{"compound": "Li₄DyAl₈", "space_group": "I4/mmm", "method": "r2SCAN", "remark": "4f levels left out", "calculated energy gap [eV]": 0.0}
{"compound": "Pr₂HfS₅", "space_group": "Pnma", "method": "r2SCAN", "remark": "4f levels left out", "calculated energy gap [eV]": 1.3}
{"compound": "CoIn2", "space_group": "Fddd", "method": "r2SCAN", "calculated energy gap [eV]": 0.0}
{"compound": "Te₂Se", "space_group": "P6₃mc", "method": "HSE06", "calculated energy gap [eV]": 0.8}
{"compound": "Pb₂HfO₆", "space_group": "Pbcn", "method": "r2SCAN+rVV10", "calculated energy gap [eV]": 1.2}
{"compound": "Ta₁₂Nb₁₂In₇C₁₂", "space_group": "P6̄m2", "method": "r2SCAN", "calculated energy gap [eV]": 0.0}
{"compound": "CoNi₃Si₄", "space_group": "Pm", "method": "r2SCAN", "calculated energy gap [eV]": 0.0}
{"compound": "Hf₂Os₄SnSi", "space_group": "P4/mmm", "method": "G0W0 with spin-orbit coupling", "calculated energy gap [eV]": 0.5}